Task: estimate the r2SCAN on r2SCAN+rVV10 geometries result for a substrate-free HfO2 film 10 cation layers thick, cut parallel to the (100) plane of the tetragonal P42/nmc crystal (hkl relative to a 3.6 Å × 3.6 Å × 5.2 Å cell, unpassivated) (remark: not checked against measurements).
Answer: ΔE_bulk of the parent phase relative to the m-phase (P21/c) 147.5 meV per cation